Computed values

Compound & Space group & Case & Functional & Remark & Result \\
\hline
yttrium copper oxide (Y3CuO6) & P-1 & - & r2SCAN + SOC & The undoped crystal's own electrons and holes change the coefficient by 10 μV/K or more up to 10¹⁸ per cm³ at 900 K, and the second set's often at heavier doping and lower temperature too. Those values hang on the gap, and on giving electrons and holes the same relaxation time. r2SCAN usually makes a gap too narrow. HSE06 gives these bands a gap of 2.26 eV & undoped Seebeck coefficient (600 K) 188 μV/K; undoped Seebeck coefficient (900 K) 105 μV/K \\
β-PbO2 & P42/mnm & holes & r2SCAN + SOC & The undoped crystal's own electrons and holes change the coefficient by 10 μV/K or more up to 10²⁰ per cm³ at 300 K, up to 10²¹ at 600 K and up to 10²¹ at 900 K, and the second set's often at heavier doping and lower temperature too. Those values, of which some even have their sign reversed, hang on the overlap, and on giving electrons and holes the same relaxation time. r2SCAN can close a real gap. HSE06 gives these bands a gap of 0.07 eV & Seebeck coefficient at 900 K (doping 1e+18 per cm³) -20 μV/K; Seebeck coefficient at 900 K (doping 1e+19 per cm³) -18 μV/K; Seebeck coefficient at 900 K (doping 1e+20 per cm³) -4 μV/K; Seebeck coefficient at 900 K (doping 1e+21 per cm³) 106 μV/K \\
ZnCl2 (zinc(II) chloride) & Pna2_1 & at 300 K & r2SCAN+rVV10 & - & cubic forces at classical thermal displacements percent of harmonic 24; four phonon percent of heat carrying phonons scattering 21; tunnelling percent of conductivity 15 \\
intermetallic ThPdIn & P-62m & - & r²SCAN & - & mean phonon frequency (Th) 83 cm-1; mean phonon frequency (Pd) 105 cm-1; mean phonon frequency (In) 120 cm-1 \\
zinc-blende magnesium selenide & - & p-type carriers & HSE06 + SOC & - & Seebeck coefficient at 600 K (doping 1e+18 per cm³) 701 μV/K; Seebeck coefficient at 600 K (doping 1e+19 per cm³) 504 μV/K; Seebeck coefficient at 600 K (doping 1e+20 per cm³) 309 μV/K; Seebeck coefficient at 600 K (doping 1e+21 per cm³) 143 μV/K \\
ordered Sr0.5Ca0.5P & P-62m & p-type carriers & r2SCAN + SOC & The undoped crystal's own electrons and holes change the coefficient by 10 μV/K or more up to 10¹⁹ per cm³ at 900 K, and the second set's often at heavier doping and lower temperature too. Those values hang on the gap, and on giving electrons and holes the same relaxation time. r2SCAN usually makes a gap too narrow. HSE06 gives these bands a gap of 1.11 eV & highest power factor over relaxation time (300 K) 6.1 ×10¹⁰ W/(m K² s); highest power factor over relaxation time (600 K) 16 ×10¹⁰ W/(m K² s); highest power factor over relaxation time (900 K) 26 ×10¹⁰ W/(m K² s) \\
lithium gallium bromide (LiGaBr3) & P2_1/m & - & r2SCAN+rVV10 & - & isochoric specific heat at 298 K 0.376 J/(g K) \\
intermetallic Hf6CoBi2 & P-62m & - & PBEsol + SOC & - & phonon-limited resistivity at 300 K 68.0 μΩ cm \\
ordered Cd0.5Zn0.5S & P-4m2 & p-type carriers & r2SCAN + SOC & - & highest power factor over relaxation time (300 K) 13 ×10¹⁰ W/(m K² s); highest power factor over relaxation time (600 K) 44 ×10¹⁰ W/(m K² s); highest power factor over relaxation time (900 K) 78 ×10¹⁰ W/(m K² s) \\
magnesium manganese tin oxide (MgMnSnO4) & Imma & at 300 K & r2SCAN+U & - & frequency below which heat is carried in 100 nm grains (50%) 89 cm-1; frequency below which heat is carried in 100 nm grains (90%) 253 cm-1 \\
TiSb2 (titanium diantimonide) & I4/mcm & n-type conduction & HSE06 + SOC & - & Seebeck coefficient at 900 K (doping 1e+18 per cm³) -29 μV/K; Seebeck coefficient at 900 K (doping 1e+19 per cm³) -30 μV/K; Seebeck coefficient at 900 K (doping 1e+20 per cm³) -33 μV/K; Seebeck coefficient at 900 K (doping 1e+21 per cm³) -55 μV/K \\
lanthanum nickel silicide (LaNiSi) & I4_1md & - & r²SCAN & - & highest phonon energy 38 meV \\
Ca2SnBr6 & P-31m & - & r2SCAN+rVV10 & - & rms displacement at 298 K (Ca, c) 0.198 Å; rms displacement at 298 K (Ca, perpendicular to c) 0.132 Å; rms displacement at 298 K (Sn, c) 0.266 Å; rms displacement at 298 K (Sn, perpendicular to c) 0.133 Å; rms displacement at 298 K (Br, c) 0.175 Å; rms displacement at 298 K (Br, perpendicular to c) 0.177 Å \\
H6O6Rb3Sc & R-3c & n-type conduction & r2SCAN + SOC & - & Seebeck coefficient at 600 K (doping 1e+18 per cm³) -501 μV/K; Seebeck coefficient at 600 K (doping 1e+19 per cm³) -306 μV/K; Seebeck coefficient at 600 K (doping 1e+20 per cm³) -130 μV/K \\
intermetallic Ag4Zn5 & I4/mmm & - & r²SCAN & - & resistivity rise at 300 K 0.35 % per K; resistivity at 77 K 1.1 μΩ cm; resistivity of 8nm wire along best of three axes at 300 K 15 μΩ cm; current weighted mean free path at 300 K 16 nm; Drude lifetime at 300 K 11 fs; electronic thermal conductivity by Wiedemann Franz at 300 K 130 W/(m K) \\
BaF5ISn2 & Pmma & n-type conduction & HSE06 + SOC & - & highest power factor over relaxation time (with a coefficient of at least 100 microvolt per K, 300 K) 3.4 ×10¹⁰ W/(m K² s) \\